First-principles data

DFT-r2SCAN gives WCr4Pt (F-43m) a reflectivity for light of wavelength 450 nm of 62 %, a reflectivity for light of wavelength 550 nm of 64 %, a reflectivity for light of wavelength 633 nm of 63 % and a reflectivity for light of wavelength 650 nm of 64 %.
DFT-r2SCAN gives La2RhAg2 (C2/m) a hyperbolic bandwidth of 0.00 eV and an interband ε_2 averaged over 800–2500 nm of 32.
r2SCAN+rVV10 shifted to the HSE06 gap gives Rb2SeBr2Cl4 (I4/mmm) a long-wavelength refractive index of 2.17, an electronic dielectric constant of 4.73, a refractive index at 589 nm of 2.37, a long-wavelength birefringence of 0.196, a birefringence at 589 nm of 0.320 and a reciprocal dispersive power of 6.7.
DFT-HSE06 predicts that Li2Ti2CoRhSi2 (P-4m2) has a calculated minimum vertical gap between the valence and conduction bands of 2.07 eV and a calculated E_gap with SO coupling of 1.62 eV.
r2SCAN+U gives Ce2NCl2F (Ibam) a c-axis hole effective mass of 47 mₑ.
DFT-r2SCAN gives TiCu5Sn2 (P4/mmm) an average atomic basin volume of titanium from Bader analysis of 11.0 Å^3, an average atomic basin volume of copper from Bader analysis of 13.5 Å^3 and an average atomic basin volume of tin from Bader analysis of 19.1 Å^3.
DFT-r2SCAN predicts that HgCr(SeO4)2 (C2/m) has a valence-band separation E_v1 − E_v2 within the VBM spin channel of 0.95 eV.
DFT-r2SCAN gives SrSnWO6 (P-31c) a slope of E_g versus pressure of 10.9 meV/GPa, a calculated dE_g/d ln V of -0.92 eV, a calculated direct-gap volume deformation potential a_V of -1.22 eV and a bulk modulus under hydrostatic loading of 84.1 GPa.